At the PBEsol on r²SCAN geometries level, zinc diffusion via vacancies in TiC (Fm-3m, #225) (C-site substitutional–vacancy pair, vacancy also on the C site) (remark: the same calculation in r2SCAN missed its lab check) shows an activation energy for diffusion with a frozen-in vacancy concentration of 2.71 eV.

According to transition-state theory on RPBE//r²SCAN+rVV10, the etch step (*Ge)(*Si)SiF2 + HF(g) → (*Ge)SiF3 + *SiH (HF breaking the Si-Si back bond; once the site has reacted with 1 HF) on (2×1) Si0.5Ge0.5(100) with one hydrogen atom chemisorbed on each atom of the surface dimers (at the Si that starts bonded to F at 1.60, F at 1.61, Si at 2.35 and Ge at 2.39 Å, whose 2.35 Å bond breaks, 1.22 nm² cell) (remark: r2SCAN+rVV10 missed its lab check on barriers; one random arrangement of the alloy) has a log₁₀ of the barrier-crossing rate (s⁻¹ per free site) from the gas phase at 25 °C and 1 Torr of -21.7, a log₁₀ of the barrier-crossing rate (s⁻¹ per free site) from the gas phase at 250 °C and 1 Torr of -11.1 and a log₁₀ of the barrier-crossing rate (s⁻¹ per free site) from the gas phase at 600 °C and 1 Torr of -5.4.

At the HSE06 on r²SCAN geometries level, an extra Ru atom in silicon-rich hydrogenated amorphous silicon nitride (SiN:H) with 13% H (charge 0, mean over cells) (remark: not checked against measurements; the glass is a bond-switching model) shows a barrier for 10 Å migration out of its deepest site of 4.24 eV.

According to r²SCAN-D4//ωB97X-D3(BJ), the gas-phase DEA reaction GaH2Br + e⁻ → GaHBr⁻ + H (remark: not checked against measurements) has a thermodynamic threshold (T = 0 K) of 1.23 eV.